First-principles data

cubic Re₄W₃Ti (Im-3m) / DFT (r2SCAN) / density 18.30 g/cc / formation energy ΔEcp relative to the most competing phases 21 meV/atom / atomisation energy per atom 7.53 eV per atom / Fermi-level density of states 0.53 per eV per atom
monoclinic Nb₄CaNa₃O₁₂ (Pm) / r2SCAN+rVV10 / density 4.76 g/cc / formation energy ΔEcp relative to the most competing phases -10 meV/atom / atomisation energy per atom 6.24 eV per atom / Fermi-level density of states 0.17 per eV per atom
tetragonal FeLiP (P4/nmm) / DFT (r2SCAN) / density 3.71 g/cc / formation energy ΔEcp relative to the most competing phases -38 meV/atom / atomisation energy per atom 3.81 eV per atom / Fermi-level density of states 0.11 per eV per atom
rhombohedral Ac₂AsI₂ (R-3m) / DFT (LDA) / density 6.99 g/cc / formation energy ΔEcp relative to the most competing phases -29 meV/atom / Fermi-level density of states 0.33 per eV per atom
rhombohedral ordered CdTe₀.₅S₀.₅ (R3m) / DFT (r2SCAN) / density 5.31 g/cc / formation energy ΔEcp relative to the most competing phases 54 meV/atom / atomisation energy per atom 2.47 eV per atom
rhombohedral RhKTe₂ (R-3m) / r2SCAN+rVV10 / density 5.96 g/cc / formation energy ΔEcp relative to the most competing phases 16 meV/atom / atomisation energy per atom 3.64 eV per atom
orthorhombic Sc₄NiN₃ (Cmcm) / DFT (r2SCAN) / density 4.63 g/cc / formation energy ΔEcp relative to the most competing phases 51 meV/atom / atomisation energy per atom 6.08 eV per atom / Fermi-level density of states 0.23 per eV per atom
hexagonal Nb₃YO₆ (P6₃22) / DFT (r2SCAN) / density 5.94 g/cc / atomisation energy per atom 7.01 eV per atom
2H-GaAgO₂ / r2SCAN+rVV10 / density 7.35 g/cc / formation energy ΔEcp relative to the most competing phases -67 meV/atom / atomisation energy per atom 4.44 eV per atom
monoclinic ordered SnSe₀.₇₅S₀.₂₅ (Pm) / r2SCAN+rVV10 / density 5.81 g/cc / formation energy ΔEcp relative to the most competing phases 3 meV/atom / atomisation energy per atom 3.62 eV per atom
tetragonal ordered Ga₀.₅Al₀.₅Sb (I-42d) / r2SCAN+rVV10 / density 4.90 g/cc / formation energy ΔEcp relative to the most competing phases 3 meV/atom / atomisation energy per atom 3.30 eV per atom
cubic Nb₃Bi₂Te₅ (I-43m) / rev-vdW-DF2 / density 8.93 g/cc / formation energy ΔEcp relative to the most competing phases 32 meV/atom
Cs4TeI2 (I4/mmm) / r2SCAN+rVV10 / density 4.14 g/cc / formation energy ΔEcp relative to the most competing phases 39 meV/atom / atomisation energy per atom 2.75 eV per atom
AlN (P4332) / DFT (r2SCAN) / density 2.10 g/cc / formation energy ΔEcp relative to the most competing phases 738 meV/atom / atomisation energy per atom 5.08 eV per atom [experiment: AlN (P63mc): density 3.23 g/cm³ (typical polycrystalline ceramic), cohesive energy 5.7883 eV per atom (enthalpy of atomisation at 298.15 K)]
orthorhombic TiPt₂O₆ (Pnnm) / DFT (r2SCAN) / density 9.25 g/cc / formation energy ΔEcp relative to the most competing phases 12 meV/atom / atomisation energy per atom 5.19 eV per atom
cubic VLi₃S₄ (P-43m) / r2SCAN+rVV10 / density 1.64 g/cc / atomisation energy per atom 3.99 eV per atom